HSE06 on r²SCAN geometries run on a-InGaZnO (In:Ga:Zn = 5:1:6), Zn atom (bonded to 4 O; 2.40 Å from the defect) at interstitial H (charge -1; as a hydroxyl; nearest metals Zn at 2.3 Å, Zn at 2.4 Å, Zn at 2.5 Å, In at 2.5 Å and Zn at 2.8 Å) (remark: such values missed their lab check; a learned potential made the glass; it may ionize in a larger cell; metals trap two of the electrons, and in HSE06 such forms are almost never as stable as charge +1) finished: quadrupole coupling C_Q of ⁶⁷Zn = 16.5 MHz
r2SCAN run on amorphous Ga-Zn oxide (Ga:Zn = 2:1), Zn atom (bonded to 3 O at 1.85 to 1.93 Å), defect-free, quenched sample 8 (remark: such values missed their lab check; a learned potential made the glass) finished: quadrupole coupling C_Q of ⁶⁷Zn = 47.4 MHz, field-gradient asymmetry η = 0.65
r2SCAN run on low-density amorphous InGaZnO4 (5.53 g/cm³), Zn atom (bonded to 4 O; to 5 O without the defect; 3.29 Å from the defect) at interstitial H (charge +1; as a hydroxyl; nearest metals Ga at 2.3 Å, Zn at 2.3 Å, Zn at 2.7 Å, Ga at 2.8 Å and In at 3.0 Å) (remark: such values missed their lab check; a learned potential made the glass) finished: quadrupole coupling C_Q of ⁶⁷Zn = 23.6 MHz, field-gradient asymmetry η = 0.85
HSE06 on r²SCAN geometries run on a-InGaZnO (In:Ga:Zn = 1:1:2), Zn atom (bonded to 4 O; to 5 O without the defect; 3.64 Å from the defect) at an O vacancy with one H 3.7 Å away (charge -1; as H on metal; the missing O was bonded to 2 Ga and 1 Zn; the metals nearest to the vacant site are Zn at 1.4 Å, In at 1.9 Å, Zn at 2.3 Å, Ga at 3.0 Å and Zn at 3.3 Å) (remark: such values missed their lab check; a learned potential made the glass; metals trap two of the electrons, and in HSE06 such forms are almost never as stable as charge +1) finished: quadrupole coupling C_Q of ⁶⁷Zn = -19.9 MHz
HSE06 on r²SCAN geometries run on non-crystalline In-Zn oxide of metal composition In:Zn = 1:2, Zn atom (bonded to 5 O; 3.29 Å from the defect) at interstitial H (charge -1; as H on metal; nearest metals In at 1.9 Å, In at 2.0 Å, Zn at 2.8 Å, In at 2.9 Å and Zn at 3.1 Å) (remark: such values missed their lab check; a learned potential made the glass; usually not the lowest form at this charge) finished: quadrupole coupling C_Q of ⁶⁷Zn = -35.6 MHz
LAK on r²SCAN geometries run on non-crystalline In-Zn oxide of metal composition In:Zn = 1:3, Zn atom (bonded to 4 O; 3.86 Å from the defect) at interstitial H (charge +1; as a hydroxyl; nearest metals Zn at 2.4 Å, Zn at 2.5 Å, Zn at 2.7 Å, In at 2.8 Å and Zn at 3.0 Å) (remark: such values missed their lab check; a learned potential made the glass) finished: quadrupole coupling C_Q of ⁶⁷Zn = -15.4 MHz
HSE06 on r²SCAN geometries run on a-InGaZnO (In:Ga:Zn = 1:3:6), Zn atom (bonded to 4 O; 2.34 Å from the defect) at an O vacancy holding one H (charge -1; as H on metal; the missing O was bonded to 1 In, 1 Ga and 2 Zn; nearest metals Zn at 1.5 Å, Ga at 1.7 Å, Zn at 2.0 Å, In at 2.6 Å and Ga at 3.5 Å) (remark: such values missed their lab check; a learned potential made the glass; metals trap two of the electrons, and in HSE06 such forms are almost never as stable as charge +1) finished: quadrupole coupling C_Q of ⁶⁷Zn = -22.9 MHz
r2SCAN run on non-crystalline In-Zn oxide of metal composition In:Zn = 1:5, Zn atom (bonded to 4 O; 3.49 Å from the defect) at an O vacancy (charge 0; the missing O was bonded to 1 In and 3 Zn; nearest metals Zn at 1.5 Å, Zn at 2.0 Å, Zn at 2.4 Å, In at 2.5 Å and Zn at 3.1 Å) (remark: such values missed their lab check; a learned potential made the glass; the sign means little, as η is near 1) finished: quadrupole coupling C_Q of ⁶⁷Zn = -16.2 MHz, field-gradient asymmetry η = 0.97
LAK on r²SCAN geometries run on non-crystalline Ga-Zn oxide of metal composition Ga:Zn = 1:2, Zn atom (bonded to 4 O; 3.91 Å from the defect) at interstitial H (charge -1; as a hydroxyl; nearest metals Zn at 2.4 Å, Zn at 2.5 Å, Zn at 2.6 Å, Zn at 2.6 Å and Ga at 3.2 Å) (remark: such values missed their lab check; a learned potential made the glass; metals trap two of the electrons, and in HSE06 such forms are almost never as stable as charge +1; includes a lasting rearrangement of the glass) finished: quadrupole coupling C_Q of ⁶⁷Zn = 25.7 MHz
HSE06 on r²SCAN geometries run on amorphous In-Ga-Zn oxide (In:Ga:Zn = 2:1:2), Zn atom (bonded to 4 O; 2.50 Å from the defect) at two interstitial H from a split H2 (charge 0; as one H on metal and a hydroxyl; the metals nearest to either H are In at 1.9 Å, Zn at 2.4 Å, Zn at 2.4 Å, Zn at 2.5 Å and Zn at 2.5 Å) (remark: such values missed their lab check; a learned potential made the glass) finished: quadrupole coupling C_Q of ⁶⁷Zn = -25.7 MHz
LAK on r²SCAN geometries run on amorphous In-Ga-Zn oxide (In:Ga:Zn = 1:3:2), Zn atom (bonded to 4 O; 2.59 Å from the defect) at interstitial H (charge +1; as a hydroxyl; nearest metals Zn at 2.4 Å, In at 2.5 Å, Zn at 2.6 Å, Ga at 2.8 Å and Zn at 3.5 Å) (remark: such values missed their lab check; a learned potential made the glass) finished: quadrupole coupling C_Q of ⁶⁷Zn = -28.2 MHz
LAK on r²SCAN geometries run on non-crystalline In-Zn oxide of metal composition In:Zn = 5:1, Zn atom (bonded to 4 O; 2.39 Å from the defect) (the lower in coupling of 2 such) at interstitial H (charge -1; as a hydroxyl; nearest metals Zn at 2.4 Å, Zn at 2.4 Å, Zn at 2.5 Å, In at 2.5 Å and In at 3.1 Å) (remark: such values missed their lab check; a learned potential made the glass; metals trap two of the electrons, and in HSE06 such forms are almost never as stable as charge +1; includes a lasting rearrangement of the glass) finished: quadrupole coupling C_Q of ⁶⁷Zn = -18.4 MHz